Computed values

compound & symmetry & method & density of states within about 0.2 eV of the Fermi level [states/eV per atom] & mean Fermi velocity [10⁵ m/s] \\
\hline
Ir2Si & Fm-3m & DFT-r2SCAN & 0.796 & 6.666 \\